Crystal  Space group  Case  Functional  Calculated band gap [eV]
Ni2GaAs  Pmc21, orthorhombic  +1% biaxial strain parallel to (001)  RPBE  0.00
K2TiWO6  Amm2, orthorhombic  -  r²SCAN  0.92